Computed values

orthorhombic ScSCl (Pmmn), Zn on the Sc site / the study of a defect (r2SCAN+rVV10, against HSE06's band edges) / defect's formation energy in mid-gap, under the growth that favours it: 1.14 eV
tetragonal Ag5Ga3Te8(102) surface (P-4), slab: large / r2SCAN / adsorption energy of COOH by r2SCAN: -0.61 eV
YIrWO6 (Pna21) / r2SCAN / density: 8.74 g/cm³ / cohesive energy: 6.38 eV/atom
triclinic Li2Mo3Se4 (P-1) / r2SCAN / density: 6.07 g/cm³ / energy above competing phases: -5 meV/atom / cohesive energy: 4.24 eV/atom
cubic HfTi7N8 (Fm-3m) / revTPSS / density: 6.65 g/cm³ / states at Fermi level: 0.42 per eV per atom
trigonal RbPuCl6 (P-31c) / r2SCAN+U / volume: 34 Å³/atom
YTi7N8 (Fm-3m) / r2SCAN / density: 5.53 g/cm³ / energy above competing phases: 93 meV/atom / cohesive energy: 6.55 eV/atom / states at Fermi level: 0.41 per eV per atom
monoclinic CuGaGeSiP4 (Pc) / SCAN / volume: 19 Å³/atom